Computed values

Within r2SCAN meta-GGA, Ni7GaAs2Te2 in I4/mmm, #139 is found to have an energy of formation of -0.24 eV/atom.
Within r²SCAN+rVV10, CsAg2AuBr8 in P-1, #2 is found to have an energy of formation of -0.55 eV/atom.
Within r2SCAN meta-GGA, Ti2CrNiIr2Al2 in P-4m2, #115 is found to have an energy of formation of -0.81 eV/atom.
WNCl3 (tungsten(VI) nitride chloride) in P-1, #2 was studied in r²SCAN+rVV10, where its energy of formation equals -0.97 eV/atom.
Within r2SCAN meta-GGA, Pd3InP in P1, #1 is found to have an energy of formation of -0.49 eV/atom.
Within r2SCAN meta-GGA, YPdAsO in P4/nmm, #129 is found to have an energy of formation of -1.99 eV/atom.
Ti2Ni3Cu3 in R32, #155 was studied in r2SCAN meta-GGA, where its energy of formation equals -0.26 eV/atom.
Within r²SCAN+U+rVV10, Cs3Rb3MnCl8 in R-3m, #166 is found to have an energy of formation of -2.10 eV/atom.
Within r2SCAN meta-GGA, AgNO3 (lunar caustic) in P21212, #18 is found to have an energy of formation of -0.27 eV/atom. Experimentally, AgNO3 (Pbca) has a formation enthalpy of -124.39 kJ/mol (298.15 K).
Sr8Bi4H2O in I4/mmm, #139 was studied in r²SCAN+rVV10, where its energy of formation equals -1.34 eV/atom.
Within r2SCAN meta-GGA, VPd6Te in P4/mmm, #123 is found to have an energy of formation of -0.23 eV/atom.
Within r2SCAN meta-GGA, La3Au9Ga2 in Immm, #71 is found to have an energy of formation of -0.66 eV/atom.
Tl4Ce3YS8 in R-3m, #166 was studied in r²SCAN+rVV10, where its energy of formation equals -1.69 eV/atom.
Within r2SCAN meta-GGA, Y6Pd2Ga in Immm, #71 is found to have an energy of formation of -0.58 eV/atom.
Within r2SCAN meta-GGA, TlCoMnS3 in P21/m is found to have an energy of formation of -0.64 eV/atom.
CeO(SeO4) in C2/c, #15 was studied in r2SCAN meta-GGA, where its energy of formation equals -1.92 eV/atom.
Within r2SCAN meta-GGA, Sr4CuTi3O12 in Im-3m, #229 is found to have an energy of formation of -2.95 eV/atom.
La2MgPd3Al4 in P-4m2, #115 was studied in r2SCAN meta-GGA, where its energy of formation equals -0.72 eV/atom.
K2Ag2UTe4 in C2/m, #12 was studied in r²SCAN+rVV10, where its energy of formation equals -0.90 eV/atom.
Within r²SCAN+U, Li3VF6 in Pna21 is found to have an energy of formation of -3.20 eV/atom.
Within r²SCAN+rVV10, AlGeSe3 in P-31m is found to have an energy of formation of -0.62 eV/atom.
K2TlAgF6 in P21/c was studied in r2SCAN meta-GGA, where its energy of formation equals -2.29 eV/atom.
Within r²SCAN+rVV10, RbOsOBr4 in C2/m, #12 is found to have an energy of formation of -0.92 eV/atom.
Nb2V3Ge in P63/mmc was studied in r2SCAN meta-GGA, where its energy of formation equals -0.28 eV/atom.
Within r2SCAN meta-GGA, K2Ag2US4 in C2/m is found to have an energy of formation of -1.24 eV/atom.
LiInNpCl6 in P-31c, #163 was studied in r²SCAN+rVV10, where its energy of formation equals -1.92 eV/atom.
Fe5SiC in Cmc21, #36 was studied in r2SCAN meta-GGA, where its energy of formation equals -0.07 eV/atom.
Within r2SCAN meta-GGA, Cu7Zn in Fm-3m, #225 is found to have an energy of formation of -0.04 eV/atom.
Ra2ZnGe2O7 in P-421m was studied in r2SCAN meta-GGA, where its energy of formation equals -2.32 eV/atom.
Li3Sb11S18 in P1, #1 was studied in r²SCAN+rVV10, where its energy of formation equals -0.49 eV/atom.
HfSe2Cl12 in Fdd2 was studied in r²SCAN+rVV10, where its energy of formation equals -1.08 eV/atom.
Ta4NbSn in C2/m was studied in r2SCAN meta-GGA, where its energy of formation equals -0.02 eV/atom.